Crystal & Symmetry & System & Theory & Remark & Result \\
\hline
Ru_Cu substitution at the CSL Σ5 (310)[001] symmetric tilt boundary in θ CuAl2 & - & one solute per 0.91 nm² of boundary area & RPBE & not checked against measurements & Rice-Wang change in the work of separation per solute atom (negative if embrittling) (solute at its most stable site on either fracture surface) 0.08 eV \\
gaseous S(OH)(OEt) & - & name: ethoxo(hydroxo)sulfur & PBE0-D3(BJ)//ωB97X-D3(BJ) & not checked against measurements & vertical ionization energy 8.75 eV; adiabatic ionization energy 8.14 eV; adiabatic electron affinity (the anion is rearranged) 1.23 eV; anion vertical detachment energy (the anion is rearranged) 2.08 eV \\
freestanding anatase (I41/amd) TiO2 (100) slab with 7 cation layers & - & before adsorption & LDA on r²SCAN+rVV10 geometries & not checked against measurements; these methods wrongly put other TiO2 phases below rutile & energy relative to the bulk rutile (P42/mnm) phase 268.6 meV per cation; energy of the crystal that it was cut from relative to the bulk rutile (P42/mnm) phase -35.8 meV per cation \\
amorphous In-Zn-O with In:Zn = 1:5 & - & Zn atom (neighbours O at 1.93, 1.96, 2.16 and 2.18 Å; H at 1.64 Å; nearest metal Zn at 2.83 Å; 1.64 Å from the defect) at interstitial H (charge 0; as H on metal; nearest metals Zn at 1.6 Å, Zn at 1.8 Å, In at 2.7 Å, Zn at 2.9 Å and Zn at 2.9 Å) & r2SCAN & a learned potential made the glass; the structure isn't a minimum in HSE06; this form is never the stable one in HSE06 & net s spin on the atom (in its PAW sphere) -0.001 electrons; net p spin on the atom (in its PAW sphere) 0.003 electrons; net d spin on the atom (in its PAW sphere) 0.068 electrons \\
Au(111) (clean surface) & - & ordered monolayer of the thiol C2H6S (R-SH → RS* + ½ H2, R = ethyl), molecules packed at 3.92 per nm², 2 to a cell & rev-vdW-DF2 & this kind of calculation missed its lab check; without the metal adatoms that real thiolates bind; such changes were mostly too negative; without the herringbone reconstruction & change in work function on coating -1.40 eV \\
clean Ru(0001) vs. β-Si3N4(0001) (6.0 OH/nm², 6.0 NH/nm²) & - & initial uptake of bis(ethylcyclopentadienyl)ruthenium after the inhibitor (dimethylamino)trimethylsilane (100 Pa; a layer with a one-molecule gap in each cell wherever it stays), precursor pressure at the surface 10 Pa & transition-state theory on r²SCAN+rVV10 (no better than guessing on published processes) & this method missed its lab check on sticking probabilities; first steps on ideal surfaces, not a film's selectivity; the slab has a lower form; this approach missed its lab check on selectivity; uptake on Ru(0001) may be too high; uptake on hydroxylated Si3N4 is rough & log10 of the uptake rate on Ru(0001) over that on hydroxylated Si3N4 (150 °C) 20.0; log10 of the uptake rate on Ru(0001) over that on hydroxylated Si3N4 (250 °C) 16.0; log10 of the uptake rate on Ru(0001) over that on hydroxylated Si3N4 (350 °C) 13.2 \\
polar orthorhombic (Pca21) ZrO2 with Al on 3.12% of the cation sites, Gd on 3.12% of the cation sites and compensating vacancies on 1.56% of the O sites & - & stress-free, one quasi-random Zr30AlGdO63 cell, uniform polarization reversal with the polar and spacer layers swapping roles & r²SCAN+rVV10 & this method missed its lab check; real films switch at far lower fields & intrinsic coercive field from the path's steepest slope (forward) 6.7 MV/cm; intrinsic coercive field from the path's steepest slope (backward) 4.9 MV/cm \\
α-cristobalite SiO2(101) with 4.9 Si-H per nm² & - & etch step (*O)3SiH + HF(g) → (*O)2SiHF + *OH (HF breaking the Si-O back bond), periodic slab with a lateral area of 1.63 nm² & r²SCAN+rVV10 & - & calculated gap of the thin slab with its surface states (before the step) 7.39 eV; calculated gap of the thin slab with its surface states (at the transition state) 7.03 eV; calculated gap of the thin slab with its surface states (with the products adsorbed) 7.25 eV \\
Ta2N (ditantalum nitride) & P-31m, no. 162 & diffusion of interstitial chlorine, at rest Cl takes a site of N and pushes that atom out, at the highest saddle for diffusion within the (001) plane, Cl next to 6 Ta and 4 N & r2SCAN & - & shortest Cl-Ta distance 2.28 Å; shortest Cl-N distance 2.65 Å; distance of Cl from the nearest ideal Ta site 1.74 Å; length of Cl's hop 1.37 Å \\
clean Si(001)-(2×1) surface & - & band of the antisymmetric Si-H stretch of SiH2 bonded to C and Ge (one mode per cell) at the reacting site after the step SiH3CH3(g) → SiH2CH3* + H* (at neighbouring atoms of two dimers in one row (bare Ge and bare Ge)), lateral cell size 2.4 nm² & PBEsol & not checked against measurements; the product may have lower forms & infrared intensity (per cell, field normal to the surface) 1.5 km/mol \\
bare W(110) & - & reaction MoCl5 → MoCl4* + Cl* at a full inhibitor layer of 1,2,4-triazole (bound by triazole → C2H3N3*; 2.7 per nm²), less one molecule per cell,, 1.48 nm² cell & r²SCAN+rVV10 & - & reacting Mo-Cl distance at the transition state 2.81 Å; reacting Cl-W distance at the transition state 2.76 Å \\
Ru(0001) with 1.0 Cl/nm² on the terrace & - & etch step *RuCl + *Cl → RuCl2(g) (the Ru is an adatom, and takes Cl from the terrace), lateral cell area of 1.01 nm² & RPBE//r²SCAN+rVV10 & not checked against measurements & reaction energy (to the adsorbed products, before desorption) 0.35 eV \\
the gas-phase ion-pair formation e⁻ + Al(acac)3 → Al(acac)2⁺ + acac⁻ + e⁻ & - & acac: acetylacetonato & r²SCAN-D4//ωB97X-D3(BJ) & not checked against measurements & thermochemical threshold energy at 0 K 6.34 eV \\
gas-phase ion-pair formation e⁻ + Nb(OEt)4 → Nb(OEt)3⁺ + OEt⁻ + e⁻ & - & - & r²SCAN-D4//ωB97X-D3(BJ) & not checked against measurements & thermochemical threshold energy at 0 K 7.69 eV \\
CaNi2As2 & I4/mmm & r2SCAN structure & LAK & - & ballistic conductance per area (across the (001) plane) 0.695 ×10¹⁵ S/m²; ballistic conductance per area (across the (100) plane) 0.549 ×10¹⁵ S/m²; ballistic conductance per area (across the (110) plane) 0.545 ×10¹⁵ S/m²; ballistic conductance per area (across the (101) plane) 0.582 ×10¹⁵ S/m²; ballistic conductance per area (across the (111) plane) 0.564 ×10¹⁵ S/m² \\
S-for-Si substitution at the fluorite CoSi2 Σ3 (112)[1-10] STGB & - & one solute per 1.04 nm² of boundary area & PBEsol & not checked against measurements; the fracture surfaces are metastable & Rice-Wang change in the work of separation per solute atom (negative if embrittling) (solute at its most stable site on either fracture surface) -1.44 eV \\